Zr2CO2 [P-3m1] by r²SCAN → formation energy per atom -2.51 eV/atom
Y3InAs2Te2 [P6_3/mmc] by r²SCAN → formation energy per atom -1.47 eV/atom
In2Ti4N3 [R-3m] by LDA → formation energy per atom -1.53 eV/atom
U4N7 [Fd-3m] by r²SCAN+rVV10 → formation energy per atom -1.65 eV/atom
Ca2Os3O8 [Cm] by r²SCANh → formation energy per atom -1.71 eV/atom
BiSbClF7 [P-1] by HSE → formation energy per atom -2.20 eV/atom
Ba2LaBiO6 [P21/c] by r²SCAN → formation energy per atom -2.60 eV/atom
FeCo2Ni [F-43m] by r²SCAN → formation energy per atom 0.01 eV/atom
Pd3Zn23 [R3m] by r²SCAN → formation energy per atom -0.17 eV/atom
TiSnO3 [R-3] by HSE → formation energy per atom -2.42 eV/atom
MoCrB2 [I4_1md] by LDA → formation energy per atom -0.53 eV/atom
Li3V(SO4)3 [P-1] by r²SCAN → formation energy per atom -1.90 eV/atom
Ca3SiO5 [R3m] by r²SCAN → formation energy per atom -3.17 eV/atom; vs experiment: formation enthalpy = -2929 kJ/mol (hatrurite, 298 K)
Mn11Ge8 [Pnma] by r²SCAN → formation energy per atom -0.15 eV/atom
CaY6ThC10 [Pm] by r²SCAN → formation energy per atom -0.41 eV/atom
Nb3Ir4Al2Sb3 [P-43m] by r²SCAN+rVV10 → formation energy per atom -0.68 eV/atom